Ba2AuSb (space group Fm-3m, cubic) by HSE06 => calculated lowest direct band-gap energy E_dir 1.361 eV